When Ti₄ZnCoN₂ [Amm2] (under biaxial strain of -2.4% in the (010) plane) is calculated with PET-OMat-S (machine-learned potential), the lowest optical phonon at the zone centre (negative if imaginary) is 38.21 cm⁻¹.
When BClBrI [P2₁/m] is calculated with r2SCAN+D3(BJ), the lowest optical phonon at the zone centre (negative if imaginary) is 22.01 cm⁻¹.
We ran PBEsol on aluminium monoxycarbide [I-42d] and found that its lowest optical phonon at the zone centre (negative if imaginary) is 265.3 cm⁻¹, its mean electronic relative permittivity is 5.718, its mean lattice thermal conductivity at 300 K is 44.29 W/(m K), its lattice thermal conductivity across the c axis at 300 K is 41.95 W/(m K), its lattice thermal conductivity along the c axis at 300 K is 48.96 W/(m K) and its mean lattice thermal conductivity at 300 K with a single isotope of each element is 44.36 W/(m K).
We ran HSE06+D3 on YFI₂ [P6₃/mmc] and found that its lowest optical phonon at the zone centre (negative if imaginary) is 11.55 cm⁻¹.